First-principles data

zb-AlN:Zr with Zr on 12.5% of cation sites and compensating cation vacancies on 4.17% (fully relaxed, single Al40Zr6N48 SQS) was studied in r2SCAN meta-GGA (remark: not checked against measurements), where its energy above the wurtzite phase equals 85.6 meV per formula unit.
An F atom (bonded to C; one of 2 alike) of intact adsorbed CF2 on bare a-InGaZnO4 surface (areal coverage of 0.86 per square nanometer) was studied in r2SCAN ΔSCF on r2SCAN+rVV10 geometries (remark: not checked against measurements; one small patch, and a learned potential made the glass; at best metastable, as a reacted form is lower; a bond of the surface opens), where its chemical shift ΔE_b of the fluorine 1s binding energy relative to fluorine bonded to carbon in CF2 vapour equals -4.18 eV, its initial-state term of ΔE_B(F 1s) relative to F attached to C in CF2 gas equals -2.12 eV and its electronic relaxation part of the fluorine 1s XPS shift, referenced to F attached to C in CF2 vapour equals -2.06 eV.